freestanding (101)-oriented tetragonal ZrO2 (P42/nmc) thin film with a thickness of 6 cation layers, indices referred to a 3.6 × 3.6 × 5.2 Å cell, clean surfaces, 2 Sm substituting for Zr and 1 O vacancy per 45 Å² surface cell, dopants in the top cation layer by LDA on r2SCAN+rVV10 geometries (remark: the same calculation in r2SCAN+rVV10 missed its lab check; the doped film is only metastable with the dopants in the middle) → Sm segregation energy relative to the central layer of the film, negative for favorable segregation -0.560 eV per Sm